Simulation summary

| Formula | Theory | Remark | Result |
|---|---|---|---|
| loss of the cyclo-CCHCHCHCH ligand from Ru(cyclo-CCHCHCHCH)(CH$_3$)(CO)$_2$* to the Ru(0001) surface, leaving Ru(CH$_3$)(CO)$_2$* | harmonic transition-state theory on optB88-vdW//rev-vdW-DF2 | the same calculation in rev-vdW-DF2 missed its lab check on barriers | log10 of the forward rate constant in s⁻¹ (200 °C) 2.6; log10 of the forward rate constant in s⁻¹ (300 °C) 4.4; log10 of the forward rate constant in s⁻¹ (400 °C) 5.7; log10 of the backward rate constant in s⁻¹ (300 °C, per site at unit coverages) 11.1 |
| surface reaction CH$_2$CH(CH$_2$)O(ads) + O(ads) → CH$_2$CH(CH)O(ads) + OH(ads) on Mo(111) | harmonic transition-state theory on rev-vdW-DF2 | this method missed its lab check on barriers | log10 of the forward rate constant in s⁻¹ (200 °C, per site at unit coverages) 0.5; log10 of the forward rate constant in s⁻¹ (300 °C, per site at unit coverages) 2.7; log10 of the forward rate constant in s⁻¹ (400 °C, per site at unit coverages) 4.2; log10 of the backward rate constant in s⁻¹ (300 °C, per site at unit coverages) 5.8 |